| formula | symmetry | system | method | result |
|---|---|---|---|---|
| C1 N2 Si3 W6 | #3 | - | GGA-PBEsol | cell volume per atom 13 Å3/atom |
| NiAs-type TiSe | #194 | Cr dopant on a Ti site, 1 in 18 | r2SCAN+rVV10 | spin polarization P close to the Fermi level 2.48 %; net μ_spin per cell 1.012 μB; maximum spin magnetic moment on a single atom 3.744 μB |